DFT results

Within PBEsol, rock salt hafnium monocarbide [Fm$\bar{3}$m] is found to have a N(E) within ~0.4 eV of E$_F$ of 0.149 states/eV per atom.
Within rev-vdW-DF2, TiTa$_2$Al$_9$ [Fmmm] is found to have a N(E) within ~0.4 eV of E$_F$ of 0.269 states/eV per atom.
Within PBEsol, Zn substituting for Au in W2AuAl5 [P4/mmm] (1 in 4) is found to have a N(E) within ~0.4 eV of E$_F$ of 0.270 states/eV per atom.
A neutral Si vacancy (site 3 of 4) in Si4CGe3 [R3m] (32-atom cell) was studied in PBEsol, where its N(E) within ~0.4 eV of E$_F$ equals 0.203 states/eV per atom.
Within PBEsol, NiAs-type AuSn is found to have a N(E) within ~0.4 eV of E$_F$ of 0.333 states/eV per atom.
Within LDA, PdNi [R$\bar{3}$m] is found to have a N(E) within ~0.4 eV of E$_F$ of 1.511 states/eV per atom, a spin polarization near the Fermi level of -52.72 % and a largest on-site spin moment of 0.759 Bohr magnetons.
Within r2SCAN, the point defect Au$_\text{Ni}$ in nickel monoaluminide [R$\bar{3}$m] (under +1.6% of biaxial strain in the (0001) plane ({111} on the underlying cubic axes), 1 in 16) is found to have a N(E) within ~0.4 eV of E$_F$ of 0.443 states/eV per atom.
The point defect Al$_\text{Cu}$ in cupric bromide [C2/m] (under -0.8% of biaxial strain in the (001) plane, 16.7% Al) was studied in PBE+D3 (remark: doubtful: the average over energy may be far from the value at the Fermi level itself, and can even change the other way), where its N(E) within ~0.4 eV of E$_F$ equals 0.625 states/eV per atom.
PbGeSi$_6$C$_6$Sn$_2$ [Pm] was studied in AM05, where its N(E) within ~0.4 eV of E$_F$ equals 0.162 states/eV per atom.
Within PBEsol, α-ThSi2-type lanthanum disilicide [I4$_1$/amd] is found to have a N(E) within ~0.4 eV of E$_F$ of 0.501 states/eV per atom.
Within PBE, Ge substituting for In in alpha′-Ag3In [Pm-3m] (1 in 8) (remark: doubtful) is found to have a N(E) within ~0.4 eV of E$_F$ of 0.342 states/eV per atom.
Ta$_2$Si$_3$C$_5$ [P3m1] was studied in revPBE, where its N(E) within ~0.4 eV of E$_F$ equals 0.233 states/eV per atom.